Relaxed structures from a DFT study of an adlayer of atomic B on Ir(100)

They can include metastable forms and reference structures, such as a clean host or a free molecule. Learned potentials proposed many of the starting structures, and made any amorphous part.

A slab (BIr80), relaxed in rev-vdW-DF2 with the first 48 atoms held:
81
Lattice="10.9144 0 0 0 10.9144 0 0 0 22.5" pbc="T T F"
Ir 0 0 6
Ir 2.729 0 6
Ir 5.457 0 6
Ir 8.186 0 6
Ir 0 2.729 6
Ir 2.729 2.729 6
Ir 5.457 2.729 6
Ir 8.186 2.729 6
Ir 0 5.457 6
Ir 2.729 5.457 6
Ir 5.457 5.457 6
Ir 8.186 5.457 6
Ir 0 8.186 6
Ir 2.729 8.186 6
Ir 5.457 8.186 6
Ir 8.186 8.186 6
Ir 1.364 1.364 7.929
Ir 4.093 1.364 7.929
Ir 6.822 1.364 7.929
Ir 9.55 1.364 7.929
Ir 1.364 4.093 7.929
Ir 4.093 4.093 7.929
Ir 6.822 4.093 7.929
Ir 9.55 4.093 7.929
Ir 1.364 6.822 7.929
Ir 4.093 6.822 7.929
Ir 6.822 6.822 7.929
Ir 9.55 6.822 7.929
Ir 1.364 9.55 7.929
Ir 4.093 9.55 7.929
Ir 6.822 9.55 7.929
Ir 9.55 9.55 7.929
Ir 0 0 9.859
Ir 2.729 0 9.859
Ir 5.457 0 9.859
Ir 8.186 0 9.859
Ir 0 2.729 9.859
Ir 2.729 2.729 9.859
Ir 5.457 2.729 9.859
Ir 8.186 2.729 9.859
Ir 0 5.457 9.859
Ir 2.729 5.457 9.859
Ir 5.457 5.457 9.859
Ir 8.186 5.457 9.859
Ir 0 8.186 9.859
Ir 2.729 8.186 9.859
Ir 5.457 8.186 9.859
Ir 8.186 8.186 9.859
Ir 1.358 1.358 11.803
Ir 4.093 1.361 11.819
Ir 6.828 1.358 11.803
Ir 9.55 1.368 11.821
Ir 1.361 4.093 11.819
Ir 4.093 4.093 11.798
Ir 6.825 4.093 11.819
Ir 9.55 4.093 11.825
Ir 1.358 6.828 11.803
Ir 4.093 6.825 11.819
Ir 6.828 6.828 11.803
Ir 9.55 6.818 11.821
Ir 1.368 9.55 11.821
Ir 4.093 9.55 11.825
Ir 6.818 9.55 11.821
Ir 9.55 9.55 11.814
Ir -0.001 -0.001 13.638
Ir 2.726 0.001 13.638
Ir 5.46 0.001 13.638
Ir 8.187 -0.001 13.638
Ir 0.001 2.726 13.638
Ir 8.185 2.726 13.638
Ir 0.001 5.46 13.638
Ir 8.185 5.46 13.638
Ir -0.001 8.187 13.638
Ir 2.726 8.185 13.638
Ir 5.46 8.185 13.638
Ir 8.187 8.187 13.638
Ir 2.698 2.697 13.71
Ir 5.488 2.698 13.709
Ir 2.698 5.488 13.709
Ir 5.488 5.488 13.71
B 4.093 4.093 14.421

A slab (B3Ir80), relaxed in rev-vdW-DF2 with the first 48 atoms held:
83
Lattice="10.9144 0 0 0 10.9144 0 0 0 22.5" pbc="T T F"
Ir 0 0 6
Ir 2.729 0 6
Ir 5.457 0 6
Ir 8.186 0 6
Ir 0 2.729 6
Ir 2.729 2.729 6
Ir 5.457 2.729 6
Ir 8.186 2.729 6
Ir 0 5.457 6
Ir 2.729 5.457 6
Ir 5.457 5.457 6
Ir 8.186 5.457 6
Ir 0 8.186 6
Ir 2.729 8.186 6
Ir 5.457 8.186 6
Ir 8.186 8.186 6
Ir 1.364 1.364 7.929
Ir 4.093 1.364 7.929
Ir 6.822 1.364 7.929
Ir 9.55 1.364 7.929
Ir 1.364 4.093 7.929
Ir 4.093 4.093 7.929
Ir 6.822 4.093 7.929
Ir 9.55 4.093 7.929
Ir 1.364 6.822 7.929
Ir 4.093 6.822 7.929
Ir 6.822 6.822 7.929
Ir 9.55 6.822 7.929
Ir 1.364 9.55 7.929
Ir 4.093 9.55 7.929
Ir 6.822 9.55 7.929
Ir 9.55 9.55 7.929
Ir 0 0 9.859
Ir 2.729 0 9.859
Ir 5.457 0 9.859
Ir 8.186 0 9.859
Ir 0 2.729 9.859
Ir 2.729 2.729 9.859
Ir 5.457 2.729 9.859
Ir 8.186 2.729 9.859
Ir 0 5.457 9.859
Ir 2.729 5.457 9.859
Ir 5.457 5.457 9.859
Ir 8.186 5.457 9.859
Ir 0 8.186 9.859
Ir 2.729 8.186 9.859
Ir 5.457 8.186 9.859
Ir 8.186 8.186 9.859
Ir 1.364 1.365 11.818
Ir 4.093 1.364 11.795
Ir 6.822 1.365 11.818
Ir 9.55 1.364 11.799
Ir 1.37 4.098 11.776
Ir 4.093 4.098 11.818
Ir 6.816 4.098 11.776
Ir 9.55 4.093 11.817
Ir 1.37 6.822 11.818
Ir 4.093 6.821 11.821
Ir 6.816 6.822 11.818
Ir 9.55 6.821 11.795
Ir 1.37 9.545 11.775
Ir 4.093 9.545 11.818
Ir 6.816 9.545 11.775
Ir 9.55 9.55 11.817
Ir 2.728 5.457 13.632
Ir 5.459 5.456 13.632
Ir 2.728 8.187 13.632
Ir 5.458 8.187 13.632
Ir 0.024 2.753 13.696
Ir 2.705 2.76 13.701
Ir 5.481 2.759 13.701
Ir 8.161 2.754 13.697
Ir 0.031 5.433 13.701
Ir 8.155 5.433 13.7
Ir 0.031 8.209 13.701
Ir 8.155 8.21 13.701
Ir 0.025 10.889 13.696
Ir 2.705 10.884 13.701
Ir 5.481 10.884 13.701
Ir 8.161 10.89 13.696
B 4.093 1.364 14.43
B 9.55 1.364 14.438
B 9.55 6.822 14.43

A slab (B3Ir80), relaxed in rev-vdW-DF2 with the first 48 atoms held:
83
Lattice="10.9144 0 0 0 10.9144 0 0 0 22.5" pbc="T T F"
Ir 0 0 6
Ir 2.729 0 6
Ir 5.457 0 6
Ir 8.186 0 6
Ir 0 2.729 6
Ir 2.729 2.729 6
Ir 5.457 2.729 6
Ir 8.186 2.729 6
Ir 0 5.457 6
Ir 2.729 5.457 6
Ir 5.457 5.457 6
Ir 8.186 5.457 6
Ir 0 8.186 6
Ir 2.729 8.186 6
Ir 5.457 8.186 6
Ir 8.186 8.186 6
Ir 1.364 1.364 7.929
Ir 4.093 1.364 7.929
Ir 6.822 1.364 7.929
Ir 9.55 1.364 7.929
Ir 1.364 4.093 7.929
Ir 4.093 4.093 7.929
Ir 6.822 4.093 7.929
Ir 9.55 4.093 7.929
Ir 1.364 6.822 7.929
Ir 4.093 6.822 7.929
Ir 6.822 6.822 7.929
Ir 9.55 6.822 7.929
Ir 1.364 9.55 7.929
Ir 4.093 9.55 7.929
Ir 6.822 9.55 7.929
Ir 9.55 9.55 7.929
Ir 0 0 9.859
Ir 2.729 0 9.859
Ir 5.457 0 9.859
Ir 8.186 0 9.859
Ir 0 2.729 9.859
Ir 2.729 2.729 9.859
Ir 5.457 2.729 9.859
Ir 8.186 2.729 9.859
Ir 0 5.457 9.859
Ir 2.729 5.457 9.859
Ir 5.457 5.457 9.859
Ir 8.186 5.457 9.859
Ir 0 8.186 9.859
Ir 2.729 8.186 9.859
Ir 5.457 8.186 9.859
Ir 8.186 8.186 9.859
Ir 1.364 1.364 11.821
Ir 4.099 1.364 11.786
Ir 6.822 1.364 11.796
Ir 9.543 1.365 11.786
Ir 1.364 4.09 11.796
Ir 4.09 4.1 11.802
Ir 6.822 4.096 11.819
Ir 9.553 4.1 11.802
Ir 1.364 6.822 11.815
Ir 4.106 6.822 11.79
Ir 6.822 6.822 11.821
Ir 9.537 6.822 11.79
Ir 4.09 9.543 11.802
Ir 6.821 9.547 11.819
Ir 9.553 9.543 11.802
Ir 1.364 9.553 11.796
Ir 5.455 5.46 13.632
Ir 8.188 5.461 13.632
Ir 5.455 8.182 13.632
Ir 8.188 8.183 13.632
Ir 2.761 0.02 13.701
Ir 10.883 0.02 13.699
Ir 2.761 2.709 13.699
Ir 10.883 2.708 13.701
Ir 5.427 2.752 13.703
Ir 8.216 2.753 13.704
Ir 2.76 5.481 13.7
Ir 10.884 5.481 13.699
Ir 2.76 8.162 13.699
Ir 10.884 8.162 13.7
Ir 5.427 10.89 13.704
Ir 8.216 10.891 13.703
B 6.821 1.364 14.43
B 1.364 4.094 14.434
B 1.364 9.548 14.434

A slab (B3Ir80), relaxed in rev-vdW-DF2 with the first 48 atoms held:
83
Lattice="10.9144 0 0 0 10.9144 0 0 0 22.5" pbc="T T F"
Ir 0 0 6
Ir 2.729 0 6
Ir 5.457 0 6
Ir 8.186 0 6
Ir 0 2.729 6
Ir 2.729 2.729 6
Ir 5.457 2.729 6
Ir 8.186 2.729 6
Ir 0 5.457 6
Ir 2.729 5.457 6
Ir 5.457 5.457 6
Ir 8.186 5.457 6
Ir 0 8.186 6
Ir 2.729 8.186 6
Ir 5.457 8.186 6
Ir 8.186 8.186 6
Ir 1.364 1.364 7.929
Ir 4.093 1.364 7.929
Ir 6.822 1.364 7.929
Ir 9.55 1.364 7.929
Ir 1.364 4.093 7.929
Ir 4.093 4.093 7.929
Ir 6.822 4.093 7.929
Ir 9.55 4.093 7.929
Ir 1.364 6.822 7.929
Ir 4.093 6.822 7.929
Ir 6.822 6.822 7.929
Ir 9.55 6.822 7.929
Ir 1.364 9.55 7.929
Ir 4.093 9.55 7.929
Ir 6.822 9.55 7.929
Ir 9.55 9.55 7.929
Ir 0 0 9.859
Ir 2.729 0 9.859
Ir 5.457 0 9.859
Ir 8.186 0 9.859
Ir 0 2.729 9.859
Ir 2.729 2.729 9.859
Ir 5.457 2.729 9.859
Ir 8.186 2.729 9.859
Ir 0 5.457 9.859
Ir 2.729 5.457 9.859
Ir 5.457 5.457 9.859
Ir 8.186 5.457 9.859
Ir 0 8.186 9.859
Ir 2.729 8.186 9.859
Ir 5.457 8.186 9.859
Ir 8.186 8.186 9.859
Ir 1.354 1.375 11.806
Ir 4.085 1.361 11.796
Ir 6.829 1.368 11.8
Ir 9.557 1.355 11.807
Ir 1.374 4.086 11.807
Ir 4.09 4.094 11.821
Ir 6.814 4.087 11.787
Ir 9.553 4.09 11.816
Ir 1.361 6.814 11.8
Ir 4.086 6.823 11.805
Ir 6.825 6.818 11.8
Ir 9.556 6.83 11.787
Ir 4.096 9.547 11.797
Ir 1.368 9.558 11.796
Ir 6.82 9.557 11.805
Ir 9.549 9.553 11.821
Ir 0.004 0.004 13.631
Ir 8.185 0.004 13.631
Ir 0 2.729 13.634
Ir 2.725 2.725 13.631
Ir 2.725 5.457 13.631
Ir 2.701 0.028 13.703
Ir 5.483 0.027 13.702
Ir 5.425 2.691 13.709
Ir 8.202 2.705 13.697
Ir 0.024 5.44 13.697
Ir 5.438 5.478 13.697
Ir 0.038 8.218 13.709
Ir 2.702 8.16 13.702
Ir 5.486 8.158 13.703
Ir 8.165 8.204 13.697
Ir 8.184 5.459 13.765
B 4.093 9.551 14.429
B 6.794 4.063 14.478
B 9.58 6.849 14.477

A slab (B3Ir80), relaxed in rev-vdW-DF2 with the first 48 atoms held:
83
Lattice="10.9144 0 0 0 10.9144 0 0 0 22.5" pbc="T T F"
Ir 0 0 6
Ir 2.729 0 6
Ir 5.457 0 6
Ir 8.186 0 6
Ir 0 2.729 6
Ir 2.729 2.729 6
Ir 5.457 2.729 6
Ir 8.186 2.729 6
Ir 0 5.457 6
Ir 2.729 5.457 6
Ir 5.457 5.457 6
Ir 8.186 5.457 6
Ir 0 8.186 6
Ir 2.729 8.186 6
Ir 5.457 8.186 6
Ir 8.186 8.186 6
Ir 1.364 1.364 7.929
Ir 4.093 1.364 7.929
Ir 6.822 1.364 7.929
Ir 9.55 1.364 7.929
Ir 1.364 4.093 7.929
Ir 4.093 4.093 7.929
Ir 6.822 4.093 7.929
Ir 9.55 4.093 7.929
Ir 1.364 6.822 7.929
Ir 4.093 6.822 7.929
Ir 6.822 6.822 7.929
Ir 9.55 6.822 7.929
Ir 1.364 9.55 7.929
Ir 4.093 9.55 7.929
Ir 6.822 9.55 7.929
Ir 9.55 9.55 7.929
Ir 0 0 9.859
Ir 2.729 0 9.859
Ir 5.457 0 9.859
Ir 8.186 0 9.859
Ir 0 2.729 9.859
Ir 2.729 2.729 9.859
Ir 5.457 2.729 9.859
Ir 8.186 2.729 9.859
Ir 0 5.457 9.859
Ir 2.729 5.457 9.859
Ir 5.457 5.457 9.859
Ir 8.186 5.457 9.859
Ir 0 8.186 9.859
Ir 2.729 8.186 9.859
Ir 5.457 8.186 9.859
Ir 8.186 8.186 9.859
Ir 1.361 1.363 11.818
Ir 4.098 1.359 11.787
Ir 6.823 1.367 11.818
Ir 9.542 1.357 11.801
Ir 1.353 4.093 11.778
Ir 4.093 4.093 11.817
Ir 6.832 4.093 11.793
Ir 9.547 4.093 11.816
Ir 1.361 6.823 11.818
Ir 4.098 6.827 11.787
Ir 6.823 6.82 11.818
Ir 9.542 6.829 11.802
Ir 1.353 9.55 11.792
Ir 4.094 9.55 11.814
Ir 6.836 9.55 11.784
Ir 9.555 9.55 11.821
Ir 8.184 2.729 13.631
Ir 8.184 5.457 13.631
Ir -0.001 8.188 13.633
Ir 8.188 8.187 13.633
Ir -0.001 10.912 13.633
Ir 8.188 10.913 13.633
Ir 5.48 2.747 13.697
Ir 10.882 2.702 13.703
Ir 5.48 5.439 13.696
Ir 10.882 5.483 13.703
Ir 2.708 8.207 13.693
Ir 5.495 8.214 13.704
Ir 2.708 10.893 13.694
Ir 5.495 10.886 13.703
Ir 2.718 2.728 13.762
Ir 2.718 5.458 13.762
B 4.118 1.339 14.472
B 1.308 4.093 14.518
B 4.117 6.847 14.472

A slab (B6Ir80), relaxed in rev-vdW-DF2 with the first 48 atoms held:
86
Lattice="10.9144 0 0 0 10.9144 0 0 0 22.5" pbc="T T F"
Ir 0 0 6
Ir 2.729 0 6
Ir 5.457 0 6
Ir 8.186 0 6
Ir 0 2.729 6
Ir 2.729 2.729 6
Ir 5.457 2.729 6
Ir 8.186 2.729 6
Ir 0 5.457 6
Ir 2.729 5.457 6
Ir 5.457 5.457 6
Ir 8.186 5.457 6
Ir 0 8.186 6
Ir 2.729 8.186 6
Ir 5.457 8.186 6
Ir 8.186 8.186 6
Ir 1.364 1.364 7.929
Ir 4.093 1.364 7.929
Ir 6.822 1.364 7.929
Ir 9.55 1.364 7.929
Ir 1.364 4.093 7.929
Ir 4.093 4.093 7.929
Ir 6.822 4.093 7.929
Ir 9.55 4.093 7.929
Ir 1.364 6.822 7.929
Ir 4.093 6.822 7.929
Ir 6.822 6.822 7.929
Ir 9.55 6.822 7.929
Ir 1.364 9.55 7.929
Ir 4.093 9.55 7.929
Ir 6.822 9.55 7.929
Ir 9.55 9.55 7.929
Ir 0 0 9.859
Ir 2.729 0 9.859
Ir 5.457 0 9.859
Ir 8.186 0 9.859
Ir 0 2.729 9.859
Ir 2.729 2.729 9.859
Ir 5.457 2.729 9.859
Ir 8.186 2.729 9.859
Ir 0 5.457 9.859
Ir 2.729 5.457 9.859
Ir 5.457 5.457 9.859
Ir 8.186 5.457 9.859
Ir 0 8.186 9.859
Ir 2.729 8.186 9.859
Ir 5.457 8.186 9.859
Ir 8.186 8.186 9.859
Ir 1.364 1.365 11.765
Ir 4.089 1.364 11.812
Ir 6.822 1.364 11.76
Ir 9.554 1.365 11.812
Ir 1.364 4.092 11.811
Ir 4.082 4.093 11.775
Ir 6.822 4.093 11.812
Ir 9.561 4.094 11.775
Ir 1.364 6.822 11.765
Ir 4.089 6.821 11.812
Ir 6.822 6.822 11.759
Ir 9.554 6.822 11.812
Ir 1.364 9.549 11.811
Ir 4.082 9.55 11.775
Ir 6.822 9.55 11.812
Ir 9.561 9.551 11.775
Ir 0.024 0.021 13.686
Ir 2.704 0.022 13.686
Ir 5.454 0.002 13.749
Ir 8.189 0.002 13.748
Ir 0.025 2.705 13.687
Ir 2.706 2.707 13.686
Ir 5.454 2.728 13.748
Ir 8.19 2.728 13.75
Ir 0.024 5.478 13.686
Ir 2.704 5.48 13.686
Ir 5.454 5.459 13.749
Ir 8.189 5.459 13.748
Ir 0.025 8.162 13.687
Ir 2.706 8.164 13.686
Ir 5.454 8.185 13.748
Ir 8.19 8.185 13.75
B 4.046 4.093 14.503
B 9.597 4.092 14.504
B 4.046 9.55 14.504
B 9.598 9.55 14.503
B 6.822 1.364 14.57
B 6.822 6.822 14.57

A slab (B6Ir80), relaxed in rev-vdW-DF2 with the first 48 atoms held:
86
Lattice="10.9144 0 0 0 10.9144 0 0 0 22.5" pbc="T T F"
Ir 0 0 6
Ir 2.729 0 6
Ir 5.457 0 6
Ir 8.186 0 6
Ir 0 2.729 6
Ir 2.729 2.729 6
Ir 5.457 2.729 6
Ir 8.186 2.729 6
Ir 0 5.457 6
Ir 2.729 5.457 6
Ir 5.457 5.457 6
Ir 8.186 5.457 6
Ir 0 8.186 6
Ir 2.729 8.186 6
Ir 5.457 8.186 6
Ir 8.186 8.186 6
Ir 1.364 1.364 7.929
Ir 4.093 1.364 7.929
Ir 6.822 1.364 7.929
Ir 9.55 1.364 7.929
Ir 1.364 4.093 7.929
Ir 4.093 4.093 7.929
Ir 6.822 4.093 7.929
Ir 9.55 4.093 7.929
Ir 1.364 6.822 7.929
Ir 4.093 6.822 7.929
Ir 6.822 6.822 7.929
Ir 9.55 6.822 7.929
Ir 1.364 9.55 7.929
Ir 4.093 9.55 7.929
Ir 6.822 9.55 7.929
Ir 9.55 9.55 7.929
Ir 0 0 9.859
Ir 2.729 0 9.859
Ir 5.457 0 9.859
Ir 8.186 0 9.859
Ir 0 2.729 9.859
Ir 2.729 2.729 9.859
Ir 5.457 2.729 9.859
Ir 8.186 2.729 9.859
Ir 0 5.457 9.859
Ir 2.729 5.457 9.859
Ir 5.457 5.457 9.859
Ir 8.186 5.457 9.859
Ir 0 8.186 9.859
Ir 2.729 8.186 9.859
Ir 5.457 8.186 9.859
Ir 8.186 8.186 9.859
Ir 1.364 1.366 11.813
Ir 4.093 1.364 11.773
Ir 6.821 1.363 11.813
Ir 9.55 1.364 11.773
Ir 1.364 4.093 11.774
Ir 4.091 4.093 11.813
Ir 6.822 4.093 11.757
Ir 9.552 4.093 11.813
Ir 1.364 6.82 11.813
Ir 4.093 6.821 11.773
Ir 6.821 6.823 11.813
Ir 9.55 6.822 11.773
Ir 1.364 9.55 11.757
Ir 4.094 9.55 11.813
Ir 6.821 9.55 11.774
Ir 9.549 9.55 11.813
Ir 0.015 2.744 13.681
Ir 2.713 2.744 13.681
Ir 0.015 5.442 13.681
Ir 2.713 5.442 13.681
Ir 5.473 8.201 13.681
Ir 8.171 8.201 13.681
Ir 5.473 10.899 13.681
Ir 8.171 10.899 13.681
Ir 5.462 2.733 13.754
Ir 8.181 2.734 13.754
Ir 5.463 5.452 13.754
Ir 8.181 5.452 13.754
Ir 0.005 8.19 13.754
Ir 2.724 8.191 13.754
Ir 0.005 10.909 13.754
Ir 2.724 10.909 13.754
B 4.093 1.364 14.51
B 9.55 1.365 14.509
B 4.093 6.821 14.51
B 9.55 6.822 14.51
B 6.822 4.093 14.592
B 1.364 9.55 14.592

A slab (B6Ir80), relaxed in rev-vdW-DF2 with the first 48 atoms held:
86
Lattice="10.9144 0 0 0 10.9144 0 0 0 22.5" pbc="T T F"
Ir 0 0 6
Ir 2.729 0 6
Ir 5.457 0 6
Ir 8.186 0 6
Ir 0 2.729 6
Ir 2.729 2.729 6
Ir 5.457 2.729 6
Ir 8.186 2.729 6
Ir 0 5.457 6
Ir 2.729 5.457 6
Ir 5.457 5.457 6
Ir 8.186 5.457 6
Ir 0 8.186 6
Ir 2.729 8.186 6
Ir 5.457 8.186 6
Ir 8.186 8.186 6
Ir 1.364 1.364 7.929
Ir 4.093 1.364 7.929
Ir 6.822 1.364 7.929
Ir 9.55 1.364 7.929
Ir 1.364 4.093 7.929
Ir 4.093 4.093 7.929
Ir 6.822 4.093 7.929
Ir 9.55 4.093 7.929
Ir 1.364 6.822 7.929
Ir 4.093 6.822 7.929
Ir 6.822 6.822 7.929
Ir 9.55 6.822 7.929
Ir 1.364 9.55 7.929
Ir 4.093 9.55 7.929
Ir 6.822 9.55 7.929
Ir 9.55 9.55 7.929
Ir 0 0 9.859
Ir 2.729 0 9.859
Ir 5.457 0 9.859
Ir 8.186 0 9.859
Ir 0 2.729 9.859
Ir 2.729 2.729 9.859
Ir 5.457 2.729 9.859
Ir 8.186 2.729 9.859
Ir 0 5.457 9.859
Ir 2.729 5.457 9.859
Ir 5.457 5.457 9.859
Ir 8.186 5.457 9.859
Ir 0 8.186 9.859
Ir 2.729 8.186 9.859
Ir 5.457 8.186 9.859
Ir 8.186 8.186 9.859
Ir 1.359 1.37 11.779
Ir 4.091 1.365 11.81
Ir 6.827 1.37 11.765
Ir 9.556 1.37 11.813
Ir 1.359 4.088 11.813
Ir 4.087 4.088 11.765
Ir 6.824 4.092 11.81
Ir 9.555 4.088 11.779
Ir 1.359 6.816 11.765
Ir 4.09 6.818 11.812
Ir 6.826 6.817 11.768
Ir 9.551 6.819 11.81
Ir 1.363 9.552 11.81
Ir 4.089 9.554 11.768
Ir 6.825 9.554 11.812
Ir 9.556 9.556 11.765
Ir 0 2.728 13.624
Ir 0.021 0.023 13.685
Ir 2.713 0.016 13.682
Ir 5.465 0.009 13.746
Ir 2.705 2.707 13.686
Ir 8.208 2.75 13.686
Ir 5.45 5.45 13.746
Ir 8.202 5.442 13.682
Ir 10.893 5.434 13.686
Ir 2.721 8.178 13.747
Ir 5.457 8.186 13.742
Ir 8.194 8.193 13.746
Ir 8.195 0.009 13.755
Ir 5.457 2.729 13.752
Ir 2.72 5.448 13.755
Ir 0 8.185 13.752
B 6.847 1.391 14.546
B 4.067 4.066 14.546
B 1.338 6.796 14.546
B 6.84 6.802 14.528
B 4.073 9.57 14.528
B 9.577 9.576 14.545

A slab (B6Ir80), relaxed in rev-vdW-DF2 with the first 48 atoms held:
86
Lattice="10.9144 0 0 0 10.9144 0 0 0 22.5" pbc="T T F"
Ir 0 0 6
Ir 2.729 0 6
Ir 5.457 0 6
Ir 8.186 0 6
Ir 0 2.729 6
Ir 2.729 2.729 6
Ir 5.457 2.729 6
Ir 8.186 2.729 6
Ir 0 5.457 6
Ir 2.729 5.457 6
Ir 5.457 5.457 6
Ir 8.186 5.457 6
Ir 0 8.186 6
Ir 2.729 8.186 6
Ir 5.457 8.186 6
Ir 8.186 8.186 6
Ir 1.364 1.364 7.929
Ir 4.093 1.364 7.929
Ir 6.822 1.364 7.929
Ir 9.55 1.364 7.929
Ir 1.364 4.093 7.929
Ir 4.093 4.093 7.929
Ir 6.822 4.093 7.929
Ir 9.55 4.093 7.929
Ir 1.364 6.822 7.929
Ir 4.093 6.822 7.929
Ir 6.822 6.822 7.929
Ir 9.55 6.822 7.929
Ir 1.364 9.55 7.929
Ir 4.093 9.55 7.929
Ir 6.822 9.55 7.929
Ir 9.55 9.55 7.929
Ir 0 0 9.859
Ir 2.729 0 9.859
Ir 5.457 0 9.859
Ir 8.186 0 9.859
Ir 0 2.729 9.859
Ir 2.729 2.729 9.859
Ir 5.457 2.729 9.859
Ir 8.186 2.729 9.859
Ir 0 5.457 9.859
Ir 2.729 5.457 9.859
Ir 5.457 5.457 9.859
Ir 8.186 5.457 9.859
Ir 0 8.186 9.859
Ir 2.729 8.186 9.859
Ir 5.457 8.186 9.859
Ir 8.186 8.186 9.859
Ir 1.365 1.365 11.803
Ir 4.093 1.376 11.78
Ir 6.821 1.365 11.803
Ir 9.55 1.369 11.771
Ir 1.361 4.094 11.778
Ir 4.093 4.089 11.816
Ir 6.825 4.094 11.778
Ir 9.55 4.104 11.792
Ir 1.369 6.824 11.792
Ir 4.093 6.807 11.773
Ir 6.817 6.824 11.792
Ir 9.55 6.817 11.787
Ir 1.362 9.543 11.763
Ir 4.093 9.547 11.81
Ir 6.824 9.543 11.763
Ir 9.55 9.548 11.81
Ir 2.704 2.745 13.689
Ir 5.481 2.745 13.689
Ir 2.701 5.435 13.687
Ir 5.486 5.435 13.686
Ir 0.035 5.498 13.696
Ir 8.151 5.498 13.695
Ir 8.199 8.169 13.681
Ir 10.902 8.169 13.681
Ir 0.008 10.91 13.748
Ir 2.724 10.909 13.745
Ir 5.463 10.909 13.745
Ir 8.179 10.91 13.749
Ir 0.036 2.736 13.78
Ir 8.149 2.737 13.779
Ir 2.728 8.171 13.75
Ir 5.46 8.171 13.751
B 9.55 4.17 14.44
B 9.55 1.346 14.518
B 4.093 1.398 14.5
B 4.093 6.766 14.508
B 1.351 9.521 14.547
B 6.836 9.521 14.548

A slab (B9Ir80), relaxed in rev-vdW-DF2 with the first 48 atoms held:
89
Lattice="10.9144 0 0 0 10.9144 0 0 0 22.5" pbc="T T F"
Ir 0 0 6
Ir 2.729 0 6
Ir 5.457 0 6
Ir 8.186 0 6
Ir 0 2.729 6
Ir 2.729 2.729 6
Ir 5.457 2.729 6
Ir 8.186 2.729 6
Ir 0 5.457 6
Ir 2.729 5.457 6
Ir 5.457 5.457 6
Ir 8.186 5.457 6
Ir 0 8.186 6
Ir 2.729 8.186 6
Ir 5.457 8.186 6
Ir 8.186 8.186 6
Ir 1.364 1.364 7.929
Ir 4.093 1.364 7.929
Ir 6.822 1.364 7.929
Ir 9.55 1.364 7.929
Ir 1.364 4.093 7.929
Ir 4.093 4.093 7.929
Ir 6.822 4.093 7.929
Ir 9.55 4.093 7.929
Ir 1.364 6.822 7.929
Ir 4.093 6.822 7.929
Ir 6.822 6.822 7.929
Ir 9.55 6.822 7.929
Ir 1.364 9.55 7.929
Ir 4.093 9.55 7.929
Ir 6.822 9.55 7.929
Ir 9.55 9.55 7.929
Ir 0 0 9.859
Ir 2.729 0 9.859
Ir 5.457 0 9.859
Ir 8.186 0 9.859
Ir 0 2.729 9.859
Ir 2.729 2.729 9.859
Ir 5.457 2.729 9.859
Ir 8.186 2.729 9.859
Ir 0 5.457 9.859
Ir 2.729 5.457 9.859
Ir 5.457 5.457 9.859
Ir 8.186 5.457 9.859
Ir 0 8.186 9.859
Ir 2.729 8.186 9.859
Ir 5.457 8.186 9.859
Ir 8.186 8.186 9.859
Ir 1.364 1.367 11.75
Ir 4.091 4.093 11.75
Ir 9.552 4.093 11.75
Ir 1.364 6.82 11.75
Ir 4.089 1.368 11.797
Ir 6.821 1.368 11.763
Ir 9.553 1.368 11.797
Ir 1.364 4.093 11.806
Ir 6.821 4.093 11.803
Ir 4.089 6.819 11.797
Ir 6.821 6.818 11.763
Ir 9.553 6.819 11.797
Ir 6.822 9.55 11.773
Ir 1.364 9.551 11.804
Ir 4.089 9.551 11.762
Ir 9.554 9.551 11.763
Ir 0.009 0.008 13.74
Ir 2.72 0.008 13.74
Ir 0.002 2.731 13.734
Ir 2.727 2.73 13.734
Ir 5.45 2.737 13.741
Ir 8.194 2.736 13.739
Ir 5.45 5.449 13.74
Ir 8.194 5.449 13.739
Ir 0.003 5.454 13.734
Ir 2.727 5.455 13.734
Ir 0.009 8.178 13.739
Ir 2.72 8.177 13.739
Ir 5.414 0.043 13.846
Ir 8.229 0.043 13.846
Ir 5.414 8.143 13.846
Ir 8.229 8.143 13.845
B 6.822 9.55 14.336
B 1.364 1.378 14.57
B 6.822 1.454 14.601
B 4.08 4.094 14.57
B 9.563 4.093 14.569
B 6.822 6.73 14.603
B 1.364 6.808 14.569
B 4.003 9.55 14.598
B 9.641 9.55 14.6
